First-principles data

rev-vdW-DF2 gives the reaction Ir(C2H4)2(Cp)* → Ir(C2H4)2* + (Cp)* on Ir(211) (remark: it probably has a faster way to split; DFT didn't follow the whole path) a Ir-C distance in the transition state (breaking bond) of 2.19 Å, a magnitude of the transition state's imaginary frequency (rigid slab) of 108 cm-1, a net Bader charge on the adsorbate in the transition state of -0.21 e and a zero-point correction to the forward barrier of -0.08 eV.
rev-vdW-DF2 gives the reaction Ir(CO)3* → Ir(CO)2* + CO* on Si-terminated IrSi(011) (axes b < a < c) a Ir-C distance in the transition state (breaking bond) of 2.35 Å, a magnitude of the transition state's imaginary frequency (rigid slab) of 133 cm-1, a net Bader charge on the adsorbate in the transition state of -1.02 e and a zero-point correction to the forward barrier of -0.03 eV.
rev-vdW-DF2 gives scission of surface-bound Ir(CH₂CHCH₂)(CO) into surface-bound Ir(CH₂CHCH₂) and CO on the Al/Ir termination of IrAl(110) a Ir-C distance in the transition state (breaking bond) of 2.41 Å, a magnitude of the transition state's imaginary frequency (rigid slab) of 139 cm-1, a net Bader charge on the adsorbate in the transition state of -0.84 e and a zero-point correction to the forward barrier of -0.01 eV.